Computed values

Fe4AlZr (space group Pmma), 2 + 2 superlattice | DFT-PBEsol | mean distance from Al to its 16 nearest neighbours: 2.809 Å